DFT results

Within PW6B95-D3(BJ)//ωB97X-D3(BJ), the reaction of SiH3N(CH3)2 with SiH4 to form CH3N(CH3)SiH2SiH3 and H2 in the gas phase (remark: not checked against measurements) is found to have a reaction enthalpy at 298 K of 14.1 kJ/mol.
Within PW6B95-D3(BJ)//ωB97X-D3(BJ), the gas-phase protolysis Ni(CH2CHCH2)Cp + HI → NiCpI + CH3CHCH2 (remark: the same calculation in ωB97M-V missed its lab check on transition metals' reaction enthalpies) is found to have a reaction enthalpy at 298 K of -99.7 kJ/mol.
Within PBE0-D3(BJ), the gas-phase reaction Sn(OMe)4 → SnH(OMe)3 + HCHO (remark: not checked against measurements) is found to have a reaction enthalpy at 298 K of 107.4 kJ/mol and a reaction entropy at 298 K and 1 bar of 160 J/(mol K).
the gas-phase reaction Al(EtCp)(CH3)2 → Al(CH3)2 + EtCp was studied in optB88-vdW//PBE0-D3(BJ) (remark: not checked against measurements), where its reaction enthalpy at 298 K equals 298.6 kJ/mol.
Within optB88-vdW//PBE0-D3(BJ), the gas-phase reaction CHCF → CCF + H is found to have a reaction enthalpy at 298 K of 539.7 kJ/mol.
Within rev-vdW-DF2//PBE0-D3(BJ), the gas-phase reaction CH2CHNH2 → CH2CNH + H2 (remark: not checked against measurements) is found to have a reaction enthalpy at 298 K of 113.6 kJ/mol.
Within r2SCAN-D4//PBE0-D3(BJ), the gas-phase reaction Al(CH3CH(CH2)CH3)3 → Al(CH3CH(CH2)CH3)2 + CH3CH(CH2)CH3 (remark: not checked against measurements) is found to have a reaction enthalpy at 298 K of 301.8 kJ/mol.
the gas-phase reaction AlCl2(NiPr2) → AlHCl2 + iPrN=CMe2 was studied in r2SCAN-D4//PBE0-D3(BJ) (remark: not checked against measurements), where its reaction enthalpy at 298 K equals 153.3 kJ/mol.
the gas-phase protolysis Co(tmeda)Cl2 + HI → Co(tmeda)ClI + HCl (tmeda: tetramethylethylenediamine) was studied in PBE0-D3(BJ)//ωB97X-D3(BJ) (remark: the same calculation in ωB97M-V missed its lab check on transition metals' reaction enthalpies), where its reaction enthalpy at 298 K equals -18.1 kJ/mol.
Within PBE0-D3(BJ), the gas-phase reaction IrF5 → IrF4 + F (remark: not checked against measurements) is found to have a reaction enthalpy at 298 K of 174.8 kJ/mol and a reaction entropy at 298 K and 1 bar of 119 J/(mol K).
Within PBE0-D3(BJ), the gas-phase reaction AlMe2(NEtMe) → AlMe2(NHMe) + C2H4 (remark: not checked against measurements) is found to have a reaction enthalpy at 298 K of 89.1 kJ/mol and a reaction entropy at 298 K and 1 bar of 167 J/(mol K).
the gas-phase insertion SiH2I2 + SiH2 → SiH2ISiH2I was studied in CCSD(T)//ωB97X-D3(BJ), where its reaction enthalpy at 298 K equals -232.3 kJ/mol.
the vapor-phase conversion of SiCl4 and CH3 into SiCl3 and CH3Cl by an abstraction mechanism was studied in PW6B95-D3(BJ)//ωB97X-D3(BJ), where its reaction enthalpy at 298 K equals 95.3 kJ/mol.
the gas-phase reaction WOCl → WCl + O was studied in optB88-vdW//PBE0-D3(BJ) (remark: not checked against measurements), where its reaction enthalpy at 298 K equals 772.7 kJ/mol.
Within ωB97M-V//PBE0-D3(BJ), the gas-phase reaction SiCl3N(C(CH3)(NCH3))(CH3) → SiCl3N(C(CH3)(N))(CH3) + CH3 (remark: not checked against measurements) is found to have a reaction enthalpy at 298 K of 356.1 kJ/mol.
Within PBE0-D3(BJ)//ωB97X-D3(BJ), the gas-phase protolysis Pt(CH3)2(cod) + HCOOH → Pt(HCOO)(CH3)(cod) + CH4 (cod: 1,5-cyclooctadiene) (remark: the same calculation in ωB97M-V missed its lab check on transition metals' reaction enthalpies) is found to have a reaction enthalpy at 298 K of -62.8 kJ/mol.
the gas-phase reaction HfCp2Cl2 + cyclo[CH2SiH2CH2SiH2] → Hf(CH2SiH2CH2SiH2Cl)Cp2Cl (second reactant: a molecular model of a carbosilane ring of two Si; surface modeled: a low-k organosilicate) was studied in r2SCAN-D4//ωB97X-D3(BJ) (remark: not checked against measurements), where its reaction enthalpy at 298 K equals -8.2 kJ/mol.
the gas-phase abstraction Cu(iPr-amd) + H → Cu(CH3CH(CH3)NC(CH3)NC(CH3)CH3) + H2 (iPr-amd: N,N'-diisopropylacetamidinate) was studied in r2SCAN-D4//ωB97X-D3(BJ) (remark: the same calculation in ωB97M-V missed its lab check on transition metals' reaction enthalpies), where its reaction enthalpy at 298 K equals -137.2 kJ/mol.
Within ωB97M-V//ωB97X-D3(BJ), the gas-phase ligand exchange Rh(CH2CHCHCH2)Cp + AlH3 → RhH(CH2CHCHCH2) + AlH2Cp (remark: not checked against measurements) is found to have a reaction enthalpy at 298 K of 150.5 kJ/mol, a Gibbs energy of reaction at 100 °C and 1 bar of 131.7 kJ/mol, a Gibbs energy of reaction at 200 °C and 1 bar of 126.5 kJ/mol, a Gibbs energy of reaction at 300 °C and 1 bar of 121.4 kJ/mol and a Gibbs energy of reaction at 400 °C and 1 bar of 116.3 kJ/mol.
the gas-phase reaction SeH(iPr) → Se + C3H8 was studied in ωB97M-V//PBE0-D3(BJ) (remark: not checked against measurements), where its reaction enthalpy at 298 K equals 153.8 kJ/mol, its Gibbs energy of reaction at 298 K and 1 bar equals 120 kJ/mol, its Gibbs energy of reaction at 500 K and 1 bar equals 98 kJ/mol and its Gibbs energy of reaction at 700 K and 1 bar equals 76 kJ/mol.
the gas-phase reaction WCl6 + NH3 → WCl5(NH2) + HCl was studied in CCSD(T)//PBE0-D3(BJ) (remark: not checked against measurements), where its reaction enthalpy at 298 K equals -11.1 kJ/mol.
the gas-phase reaction HfCp2(OtBu)2 → HfCp2(OH)(OtBu) + Me2C=CH2 was studied in PBE0-D3(BJ) (remark: not checked against measurements), where its reaction enthalpy at 298 K equals 75.0 kJ/mol and its reaction entropy at 298 K and 1 bar equals 188 J/(mol K).
the vapor-phase ligand metathesis of HfF4 with AlH3 giving HfHF3 and AlH2F was studied in ωB97M-V//ωB97X-D3(BJ) (remark: not checked against measurements), where its reaction enthalpy at 298 K equals 24.3 kJ/mol, its Gibbs energy of reaction at 100 °C and 1 bar equals 15.2 kJ/mol, its Gibbs energy of reaction at 200 °C and 1 bar equals 12.8 kJ/mol, its Gibbs energy of reaction at 300 °C and 1 bar equals 10.5 kJ/mol and its Gibbs energy of reaction at 400 °C and 1 bar equals 8.1 kJ/mol.
the formation of Zn(SiH2Cl)Cl from ZnCl2 and SiH2 via gas-phase insertion was studied in CCSD(T)//ωB97X-D3(BJ), where its reaction enthalpy at 298 K equals -214.5 kJ/mol.
Within r2SCAN-D4//ωB97X-D3(BJ), the protonolysis reaction SnCl2(g) + CH3OH(g) → Sn(CH3O)Cl(g) + HCl(g) is found to have a reaction enthalpy at 298 K of 47.8 kJ/mol.
the gas-phase abstraction Al(CH3CH(CH3)O)(CH3)2 + CH3 → Al(CH3CH(CH2)O)(CH3)2 + CH4 was studied in PBE0-D3(BJ)//ωB97X-D3(BJ), where its reaction enthalpy at 298 K equals -12.0 kJ/mol.
the reaction of SiH3Cl with SiH4 to form Si2H6 and HCl in the gas phase was studied in ωB97M-V//ωB97X-D3(BJ) (remark: not checked against measurements), where its reaction enthalpy at 298 K equals 92.8 kJ/mol, its Gibbs energy of reaction at 100 °C and 1 bar equals 91.0 kJ/mol, its Gibbs energy of reaction at 200 °C and 1 bar equals 90.2 kJ/mol, its Gibbs energy of reaction at 300 °C and 1 bar equals 89.1 kJ/mol and its Gibbs energy of reaction at 400 °C and 1 bar equals 87.9 kJ/mol.
the gas-phase reaction MoO2Br2 + Si(OH)(OSiH3)3 → MoO(OSi(OSiH3)3)(OH)Br2 (second reactant: a molecular model of a lone silanol; surface modeled: silica) was studied in r2SCAN-D4//ωB97X-D3(BJ) (remark: not checked against measurements), where its reaction enthalpy at 298 K equals -32.4 kJ/mol.
the gas-phase reaction Al(CH3CH(CH3)O)(CH3)2 → AlH(CH3)2 + CH3C(CH3)O was studied in r2SCAN+rVV10//PBE0-D3(BJ) (remark: the same calculation in ωB97M-V missed its lab check), where its reaction enthalpy at 298 K equals 192.9 kJ/mol.
the gas-phase reaction Ge(dmamp)2 + H2O → Ge(OH)(dmamp) + Hdmamp (dmamp: 1-dimethylamino-2-methyl-2-propoxo) was studied in PBE0-D3(BJ) (remark: not checked against measurements), where its reaction enthalpy at 298 K equals 18.1 kJ/mol and its reaction entropy at 298 K and 1 bar equals 52 J/(mol K).
Within PW6B95-D3(BJ)//ωB97X-D3(BJ), the gas-phase addition MoOCl4 + H2 → MoH(OH)Cl4 (remark: not checked against measurements) is found to have a reaction enthalpy at 298 K of 70.1 kJ/mol.
the gas-phase reaction ZrBr4 → ZrBr3 + Br was studied in ωB97M-V//PBE0-D3(BJ) (remark: not checked against measurements), where its reaction enthalpy at 298 K equals 391.9 kJ/mol.